BaGa2Ge2 in P-3m1; r2SCAN; formation energy: -0.40 eV per atom